Computed values

Q: What does ωB97M-V//ωB97X-D3(BJ) give for the gas-phase dissociative electron attachment e⁻ + Hf(OMe)4 → Hf(OMe)3 + OCH3⁻ (remark: not checked against measurements)?
A: The thermochemical threshold energy at 0 K is 3.62 eV.

Task: estimate the ωB97M-V//ωB97X-D3(BJ) result for the gas-phase ion-pair formation e⁻ + Ti(OiPr)3 → Ti(OiPr)2⁺ + OiPr⁻ + e⁻ (remark: not checked against measurements).
Answer: thermochemical threshold energy at 0 K 9.08 eV

Task: estimate the CCSD(T)//ωB97X-D3(BJ) result for the gas-phase dissociative ionization e⁻ + SbHBr2 → SbHBr + Br⁺ + 2 e⁻ (remark: not checked against measurements).
Answer: thermochemical threshold energy at 0 K 14.35 eV

Task: estimate the CCSD(T)//ωB97X-D3(BJ) result for the gas-phase dissociative ionization e⁻ + CoCl2(OH) → CoCl2 + OH⁺ + 2 e⁻ (remark: not checked against measurements; a large triples correction).
Answer: thermochemical threshold energy at 0 K 14.95 eV

Task: estimate the B2GP-PLYP-D3(BJ)//ωB97X-D3(BJ) result for the gas-phase dissociative ionization e⁻ + InMe(nBu) → In(nBu) + CH3⁺ + 2 e⁻ (remark: not checked against measurements).
Answer: thermochemical threshold energy at 0 K 10.81 eV

Q: What does ωB97M-V//ωB97X-D3(BJ) give for the gas-phase dissociative ionization e⁻ + WCl5(OiPr) → WCl5 + OiPr⁺ (rearranged) + 2 e⁻ (remark: not checked against measurements)?
A: The thermochemical threshold energy at 0 K is 8.30 eV.

Q: What does B2GP-PLYP-D3(BJ)//ωB97X-D3(BJ) give for the gas-phase dissociative electron attachment e⁻ + CoMe → Co⁻ + CH3 (remark: not checked against measurements; spin-contaminated; an electronic state is unsure)?
A: The thermochemical threshold energy at 0 K is 0.88 eV.

Q: What does B2GP-PLYP-D3(BJ)//ωB97X-D3(BJ) give for the gas-phase dissociative electron attachment e⁻ + SiPhF3 → SiF3⁻ + Ph (remark: not checked against measurements)?
A: The thermochemical threshold energy at 0 K is 2.40 eV.

Q: What does PBE0-D3(BJ)//ωB97X-D3(BJ) give for the gas-phase ion-pair formation e⁻ + InMe2(CH2Ph) → InMe(CH2Ph)⁺ + CH3⁻ + e⁻ (remark: not checked against measurements)?
A: The thermochemical threshold energy at 0 K is 8.36 eV.

Task: estimate the r²SCAN-D4//ωB97X-D3(BJ) result for the gas-phase dissociative electron attachment e⁻ + La(OMe) → La⁻ + OCH3 (remark: not checked against measurements; an atom's spin-orbit lowering may be too small).
Answer: thermochemical threshold energy at 0 K 4.25 eV

Q: What does r²SCAN-D4//ωB97X-D3(BJ) give for the gas-phase dissociative ionization e⁻ + GeCpCl3 → GeCl3 + Cp⁺ + 2 e⁻ (remark: not checked against measurements)?
A: The thermochemical threshold energy at 0 K is 10.51 eV.

Task: estimate the ωB97M-V//ωB97X-D3(BJ) result for the polar dissociation of an isolated PF$_{2}$Br molecule to PFBr⁺ and F⁻ by electron impact (remark: not checked against measurements).
Answer: thermochemical threshold energy at 0 K 10.47 eV